Calculated properties

1. triclinic Ag3(PO4)2 (P1, no. 1): r2SCAN effective mass of holes in a direction inclined at 14° to [111] 1.6 m₀, effective mass of holes in a direction inclined at 9° to [11−1] 3.6 m₀, effective mass of holes in a direction inclined at 7° to [1−10] 7.2 m₀
2. triclinic Pt(IO3)4 (P-1, no. 2): HSE06 calculated minimum direct band gap 3.49 eV, calculated band gap with SOC 3.33 eV, calculated min. direct gap (incl. SOC) 3.44 eV
3. orthorhombic C6H12BNO6 (C2221, no. 20): r2SCAN+rVV10 ρ_calc 1.51 g/cc
4. monoclinic Co3Ni2Rh2 (C2/m, no. 12): r2SCAN NN Co–Ni separation 2.44 Å, NN Co–Rh separation 2.54 Å
5. cubic HfFeIrAl (F-43m, no. 216): r2SCAN NN Fe–Al separation 2.66 Å, NN Hf–Fe separation 2.66 Å, NN Hf–Ir separation 2.66 Å
6. triclinic KNaB12H12 (P1, no. 1): r2SCAN average electron effective mass 0.56 m₀
7. cubic Cs2MgPuBr6 (Fm-3m, no. 225): r2SCAN+rVV10 formation energy from the elements -1.89 eV/atom
8. orthorhombic Ti3SnO8 (Immm, no. 71): r2SCAN 44 component of the elastic stiffness tensor in Voigt notation 43.1 GPa, 55 component of the elastic stiffness tensor in Voigt notation 104 GPa, 66 component of the elastic stiffness tensor in Voigt notation 129 GPa